Simulation summary

[r2SCAN on HSE06 geometries] α-alumina (R3̄c, #167), Cu–Zn defect pair (Cuᵢ–Zn_Al), charge +1, spin 1/2, about C1 symmetry, nucleus: Zn with 6 O at 1.93 to 2.13 Å and 1 Cu at 2.18 Å, part of the defect, 2.18 Å from the atom with the most spin: quadrupole coupling eQVzz/h of ⁶⁷Zn = -3.19 MHz, net spin on the atom (in its Voronoi cell) = -0.003 electrons
[r2SCAN on HSE06 geometries] wurtzite ZnO (P63mc), Cu on Zn's site next to Li on Zn's site, charge -1, spin 1/2, about Cs symmetry, nucleus: Zn with 4 O at 1.94 to 1.99 Å, 3.13 Å from the atom with the most spin, mean of 2 alike: quadrupole coupling eQVzz/h of ⁶⁷Zn = -7.17 MHz, net spin on the atom (in its Voronoi cell) = 0.003 electrons